1. reaction MoHCp(CO)3* → MoHCp(CO)2* + CO* on Mo(110) precovered with 11.4 H per nm², cell cross-section 1.75 nm^2: harmonic transition-state theory on RPBE//rev-vdW-DF2 (remark: it may split as it lands; the saddle has no imaginary mode on a rigid slab; DFT didn't follow the whole path; the saddle is mainly another motion than the bond's breaking; may be too fast, as any rise to the separated fragments isn't counted) decadic logarithm of the forward rate coefficient in s⁻¹ at 200 °C 13.0, decadic logarithm of the forward rate coefficient in s⁻¹ at 300 °C 13.1, decadic logarithm of the forward rate coefficient in s⁻¹ at 400 °C 13.1
2. the reaction Al(CH3)3* → Al(CH3)2* + CH3* on Rh(111) precovered with 1.3 acac per nm², 1.57 nm² cell, acac: acetylacetonate: harmonic transition-state theory on optB88-vdW//rev-vdW-DF2 (remark: the same calculation in rev-vdW-DF2 missed its lab check on clean surfaces' barriers; may be too fast, as any rise to the separated fragments isn't counted) decadic logarithm of the forward rate coefficient in s⁻¹ at 200 °C 13.0, decadic logarithm of the forward rate coefficient in s⁻¹ at 300 °C 12.9, decadic logarithm of the forward rate coefficient in s⁻¹ at 400 °C 12.8, log10 of the reactive uptake coefficient at 300 °C, excluding site blocking by the layer 0.0
3. (CH3)3CNH2(ads) → CH3C(CH2)(CH3)NH2(ads) + H(ads) on Ru(0001) at a Cl precoverage of 5.9 nm⁻², cell cross-section 1.02 nm^2: harmonic transition-state theory on rev-vdW-DF2 (remark: this method missed its lab check on clean surfaces' barriers; may be too fast, as any rise to the separated fragments isn't counted) decadic logarithm of the forward rate coefficient in s⁻¹ at 200 °C 4.1, decadic logarithm of the forward rate coefficient in s⁻¹ at 300 °C 5.5, decadic logarithm of the forward rate coefficient in s⁻¹ at 400 °C 6.5
4. Ir(PF3)* dissociation to Ir* + PF3* on the Si-terminated (011) surface of IrSi, axes ordered b < a < c, with a precoverage of 16.5 Si per nm², cell cross-section 1.57 nm^2: harmonic transition-state theory on optB88-vdW//rev-vdW-DF2 (remark: the same calculation in rev-vdW-DF2 missed its lab check on clean surfaces' barriers; the surface itself rearranges; the layer rearranges into a higher form than its reference, and a lower one may exist; only an estimate, as no saddle converged) decadic logarithm of the forward rate coefficient in s⁻¹ at 200 °C 0.2, decadic logarithm of the forward rate coefficient in s⁻¹ at 300 °C 2.6, decadic logarithm of the forward rate coefficient in s⁻¹ at 400 °C 4.3
5. bond scission of adsorbed CH3CH2CH that gives CH3CH2C* and H* on iridium (100): harmonic transition-state theory on r2SCAN+rVV10//rev-vdW-DF2 (remark: the same calculation in rev-vdW-DF2 missed its lab check on barriers) decadic logarithm of the forward rate coefficient in s⁻¹ at 200 °C 13.0, decadic logarithm of the forward rate coefficient in s⁻¹ at 300 °C 13.1, decadic logarithm of the forward rate coefficient in s⁻¹ at 400 °C 13.1, log10 of the reverse rate constant in s⁻¹ at 300 °C, per site at unit coverages 3.5
6. reaction Al(CH3)2Cl* → Al(CH3)2* + Cl* on Al-terminated RuAl(100) precovered with 1.9 chd per nm², 1.61 nm² cell, chd: 1,3-cyclohexadiene: harmonic transition-state theory on r2SCAN+rVV10//rev-vdW-DF2 (remark: the same calculation in rev-vdW-DF2 missed its lab check on clean surfaces' barriers; may be too fast, as any rise to the separated fragments isn't counted) decadic logarithm of the forward rate coefficient in s⁻¹ at 200 °C 5.6, decadic logarithm of the forward rate coefficient in s⁻¹ at 300 °C 6.9, decadic logarithm of the forward rate coefficient in s⁻¹ at 400 °C 7.8, log10 of the reactive uptake coefficient at 300 °C, excluding site blocking by the layer 0.0
7. reaction Cu(P(CH3)3)(Cp)* → Cu(cyclo[CCHCHCHCH])(P(CH3)3)* + H* on Al/Cu-terminated θ-CuAl2(101): harmonic transition-state theory on rev-vdW-DF2 (remark: this method missed its lab check on barriers; a bond is so stretched that an adsorbate may be little more than its pieces) decadic logarithm of the forward rate coefficient in s⁻¹ at 200 °C 2.0, decadic logarithm of the forward rate coefficient in s⁻¹ at 300 °C 3.9, decadic logarithm of the forward rate coefficient in s⁻¹ at 400 °C 5.2
8. Hf(HCl)(NH)Cl3* dissociation into Hf(NH)Cl3* and HCl* on the Hf/N-terminated HfN(100) surface: harmonic transition-state theory on rev-vdW-DF2 (remark: this method missed its lab check on barriers; freeing the products takes more than this barrier; only an estimate, as no saddle converged; a reactant or product has no intact minimum) decadic logarithm of the forward rate coefficient in s⁻¹ at 200 °C 9.7, decadic logarithm of the forward rate coefficient in s⁻¹ at 300 °C 10.1, decadic logarithm of the forward rate coefficient in s⁻¹ at 400 °C 10.5